Ge(111):H with one H on every top-layer Ge atom, after uptake of 3.2 HCl per nm², removal of one surface atom as GeH2Cl(g), lateral cell area of 1.25 nm² by RPBE//r2SCAN+rVV10 (remark: not checked against measurements; a rebuilt layer, which a real surface needn't reach; an upper bound) -> E_removal (easiest site found, any ligands from the surface) 2.32 eV
initially bare 4H-SiC(11-20), after adsorbing 14.9 O per nm², removal of one surface atom as SiO(g), 1.07 nm² cell by RPBE//r2SCAN+rVV10 (remark: not checked against measurements; a lower structure may exist; a rebuilt layer, which a real surface needn't reach; an upper bound) -> E_removal (easiest site found, any ligands from the surface) 5.51 eV